crystal  symmetry  theory  energy of mixing ΔE_mix (reference states: Rb2Na2SeTe and Cs2Na2SeTe, both in space group P4mm) [meV/atom]
ordered Cs0.5Rb0.5NaSe0.5Te0.5  P4mm  r2SCAN+SOC  0.950